Computed values

Compound  Symmetry  System  Theory  Remark  Result  observed
Nb2BP  P63/mmc  -  PET-MAD-S 1.6 (machine-learned potential)  -  lowest zone-center optical phonon frequency (negative if imaginary) 118.8 cm-1  -
trigonal Te  P3121  (0001) surface, 4.0 Å film  GGA-PBEsol  -  vacuum work function 4.2 eV  Te (hexagonal, P3121): work function 4.95 eV
Sc4AlInN6  C2  Si atom occupying a N lattice site (site 1 of 3), 1/24 substitution  r²SCAN  doubtful: it includes the strain energy of another functional's geometry  substitution energy E_sub 7.2 eV  -
alpha-SnS  Pnma  neutral Sn-on-S antisite, 32-atom cell, S-rich  DFT-LDA  doubtful: it includes the strain energy of another functional's geometry  defect formation enthalpy ΔHf 3.5 eV  -
C54 TiSi2  Fddd  (001) surface, 10.6 Å film  GGA-PBEsol  -  electronic density of states near the Fermi level (within about 0.2 eV) 0.583 states/eV per atom  -
CaHfO2F2  R3m  -  GGA-PBEsol  -  V/N 12 Å3/atom  -
LiC  Immm  (010)-oriented surface, 12.0 Å thick layer  r²SCAN  doubtful: it includes the strain energy of another functional's geometry  specific surface energy 0.9 J/m^2  -
TaNbCN  Pmm2  P atom occupying a N lattice site (next to 2 Nb and 4 Ta), P doping level: 25%  rev-vdW-DF2  -  electronic density of states near the Fermi level (within about 0.4 eV) 0.365 states/eV per atom  -